Calculated properties

According to r2SCAN+rVV10, WNbTe4 (Amm2) has an electronic density of states near the Fermi level (within about 0.4 eV) of 0.463 states/eV per atom.